Calculated properties

r2SCAN meta-GGA gives a Nd$_7$Sc$_8$ThO$_{24}$(001) slab in Pm, monoclinic a surface energy γ of 1.32 J/m2.

r2SCAN+rVV10 gives a CsCdZn$_3$Ga$_3$Al$_2$Te$_3$Se$_9$(1$\bar{1}$0) slab in P1, triclinic a surface energy γ of 0.50 J/m2.

r2SCAN meta-GGA gives the (100) surface of Ba3V4O13 in C2/c a surface energy γ of 0.40 J/m2.

r2SCAN meta-GGA gives a Mg$_6$Rh(221) slab in Cmcm, orthorhombic a surface energy γ of 0.94 J/m2.

r2SCAN meta-GGA gives a Bi$_2$TiO$_5$(20$\bar{1}$) slab in Cm, monoclinic a surface energy γ of 0.93 J/m2.

r2SCAN meta-GGA gives a Cd$_2$Si$_3$Se$_8$(100) slab in P$\bar{4}$, tetragonal a surface energy γ of 0.63 J/m2.

r2SCAN+rVV10 predicts that a BaSn$_2$Bi(01$\bar{1}$8) slab in R$\bar{3}$m, rhombohedral has a surface energy γ of 0.59 J/m2.

r2SCAN meta-GGA gives a WCS(0001) slab in P6$_3$mc, hexagonal (remark: may be polar) a surface energy γ of 0.64 J/m2.

r2SCAN meta-GGA predicts that a PtCu$_2$Be$_9$(102) slab in P$\bar{4}$m2, tetragonal has a surface energy γ of 2.38 J/m2.

r2SCAN meta-GGA predicts that a Sr$_4$Be$_4$Ge$_{19}$(110) slab in I$\bar{4}$3m, cubic (remark: may be polar) has a surface energy γ of 0.96 J/m2.

r2SCAN meta-GGA predicts that a CsSc$_2$SnTe$_2$(01$\bar{1}$1) slab in P$\bar{3}$m1, trigonal has a surface energy γ of 0.28 J/m2.

r2SCAN+rVV10 predicts that an Ac$_3$BiS$_3$(02$\bar{2}$1) slab in R3c, rhombohedral (another cut) (remark: may be polar) has a surface energy γ of 0.96 J/m2.

r2SCAN+rVV10 predicts that a Cs$_2$AuH$_2$(510) slab in Cmce, orthorhombic has a surface energy γ of 0.18 J/m2.

r2SCAN meta-GGA predicts that a CaLaN$_3$(111) slab in Cm, monoclinic has a surface energy γ of 0.68 J/m2.

r2SCAN meta-GGA predicts that a VNiRh(001) slab in Imm2, orthorhombic has a surface energy γ of 2.53 J/m2.

r2SCAN meta-GGA gives the (101) surface of ZrSb2 in I4/mcm a surface energy γ of 0.87 J/m2.

r2SCAN meta-GGA gives a Hf$_2$ReRh(111) slab in Fm$\bar{3}$m, cubic a surface energy γ of 2.73 J/m2.

r2SCAN+rVV10 gives a sulfur hexafluoride(11$\bar{2}$1) slab in P$\bar{3}$m1, trigonal a surface energy γ of 0.12 J/m2.

r2SCAN meta-GGA predicts that a SrCaPd(201) slab in Pnma, orthorhombic has a surface energy γ of 0.54 J/m2.

r2SCAN+rVV10 gives a Rh$_4$GaGeAs$_2$(011) slab in Pm, monoclinic a surface energy γ of 1.62 J/m2.

r2SCAN+rVV10 gives the (12-1) surface of AgAuSc2O4 in P2/c a surface energy γ of 1.03 J/m2.

r2SCAN meta-GGA gives a Ni$_4$SnGe(011) slab in Pmn2$_1$, orthorhombic (no spin) a surface energy γ of 1.32 J/m2.

r2SCAN+rVV10 predicts that a PbCl2-type stannous chloride(001) slab has a surface energy γ of 0.18 J/m2.

r2SCAN meta-GGA predicts that the (100) surface of TiBeSi in Pnma has a surface energy γ of 2.37 J/m2.